A pair made of a silicon-site vacancy and a fluorine atom occupying an oxygen lattice site in alpha-quartz SiO₂ (in its lowest form at each charge) was studied in DFT-r2SCAN (remark: the supercell may bias an open shell's anisotropy; not checked against measurements), where its dE_f/dε for biaxial strain in the (001) plane, tension positive, q = 0 equals -56 meV/%, its strain sensitivity of the defect formation energy under [100] uniaxial tensile stress, signed minimum over orientations (q = 0) equals -42 meV/% and its highest slope of formation energy vs. tensile strain among defect orientations, uniaxial stress along [100], charge 0 equals 4 meV/%. Within DFT-r2SCAN, a technetium atom occupying a magnesium lattice site in periclase (MgO) (in its lowest form at each charge) (remark: the supercell may bias an open shell's anisotropy; not checked against measurements) is found to have a lowest (most negative or least positive) strain derivative of the formation energy among defect orientations, (001) biaxial tension, charge state +1, Fermi level at the valence band maximum of -67 meV/%, a largest (most positive) strain derivative of the formation energy among defect orientations, (001) biaxial tension, charge state +1, Fermi level at the valence band maximum of -38 meV/%, a minimum ∂E_form/∂ε over orientations, uniaxial tension along [110] with lateral relaxation, charge state +1, Fermi level at Ev of -32 meV/% and a max. dE_f/dε over orientations (uniaxial stress ∥ [110], tensile ε > 0, q = +1, EF = E_VBM) of -18 meV/%. Within DFT-HSE06, Ti on Hf's site next to a vacancy of O in HfO2 (space group Pca21) (in its lowest form at each charge) (remark: the supercell may bias an open shell's anisotropy; not checked against measurements) is found to have a ∂E^f/∂ε_biax, (001) plane, tensile ε > 0, q = +1, EF = VBM of -5 meV/% and a formation energy strain slope, uniaxial tension ∥ [100], q = +1, EF − E_VBM = 0 of -9 meV/%. Within DFT-HSE06, a pair made of a nitrogen atom occupying an oxygen lattice site and a fluorine atom occupying an oxygen lattice site in β-Ga₂O₃ (in its lowest form at each charge) (remark: the supercell may bias an open shell's anisotropy; not checked against measurements) is found to have a ∂E^f/∂ε_biax, (001) plane, tensile ε > 0, q = +1, EF = VBM of -85 meV/% and a formation energy strain slope, uniaxial tension ∥ [100], q = +1, EF − E_VBM = 0 of -2 meV/%. Within DD-r²SCAN, fluorine in an interstitial position in cubic In₂O₃ (in its lowest form at each charge) (remark: the same atoms are lower as another defect; the supercell may bias an open shell's anisotropy; not checked against measurements) is found to have a lowest (most negative or least positive) strain derivative of the formation energy among defect orientations, (001) biaxial tension, charge state +1, Fermi level at the valence band maximum of -189 meV/%, a largest (most positive) strain derivative of the formation energy among defect orientations, (001) biaxial tension, charge state +1, Fermi level at the valence band maximum of -32 meV/%, a minimum ∂E_form/∂ε over orientations, uniaxial tension along [110] with lateral relaxation, charge state +1, Fermi level at Ev of -84 meV/% and a max. dE_f/dε over orientations (uniaxial stress ∥ [110], tensile ε > 0, q = +1, EF = E_VBM) of 6 meV/%. Within DD-r²SCAN, C on O's site in alpha-Al2O3 (space group R-3c) (in its lowest form at each charge) (remark: the supercell may bias an open shell's anisotropy; not checked against measurements) is found to have a ∂E^f/∂ε_biax, (001) plane, tensile ε > 0, q = -1, EF = VBM of -273 meV/%, a minimum ∂E_form/∂ε over orientations, uniaxial tension along [100] with lateral relaxation, charge state -1, Fermi level at Ev of -115 meV/% and a max. dE_f/dε over orientations (uniaxial stress ∥ [100], tensile ε > 0, q = -1, EF = E_VBM) of -87 meV/%. An iridium atom occupying a zirconium lattice site in monoclinic ZrO₂ (in its lowest form at each charge) was studied in DD-r²SCAN (remark: the supercell may bias an open shell's anisotropy; not checked against measurements), where its dE_f/dε for biaxial strain in the (001) plane, tension positive, q = 0 equals 106 meV/% and its strain derivative of the defect formation energy under uniaxial tension along [100], charge state 0 equals -7 meV/%. Within DD-r²SCAN, an aluminum atom occupying an yttrium lattice site in cubic Y₂O₃ (in its lowest form at each charge) (remark: the supercell may bias an open shell's anisotropy; not checked against measurements) is found to have a lowest (most negative or least positive) strain derivative of the formation energy among defect orientations, (001) biaxial tension, charge state +1, Fermi level at the valence band maximum of 90 meV/%, a largest (most positive) strain derivative of the formation energy among defect orientations, (001) biaxial tension, charge state +1, Fermi level at the valence band maximum of 136 meV/%, a minimum ∂E_form/∂ε over orientations, uniaxial tension along [110] with lateral relaxation, charge state +1, Fermi level at Ev of 21 meV/% and a max. dE_f/dε over orientations (uniaxial stress ∥ [110], tensile ε > 0, q = +1, EF = E_VBM) of 67 meV/%.